bare W(110) versus amorphous Si3N4 with 4.3 NH2 and 4.3 NH per nm², initial uptake of Mo(CO)6 after the inhibitor acetic acid (100 Pa; a layer with a one-molecule gap in each cell wherever it stays), precursor at 10 Pa by transition-state theory on optB88-vdW//r2SCAN+rVV10 (no better than guessing on published processes) (remark: r2SCAN+rVV10 missed its lab check on sticking probabilities; first steps on ideal surfaces, not a film's selectivity; one patch of a glass that a learned potential made; the slab has a lower form; this approach missed its lab check on selectivity; uptake on W(110) may be too low) -> log10 of the uptake rate ratio of W(110) to Si3N4 at 150 °C -15.4, log10 of the uptake rate ratio of W(110) to Si3N4 at 250 °C -13.0, log10 of the uptake rate ratio of W(110) to Si3N4 at 350 °C -11.4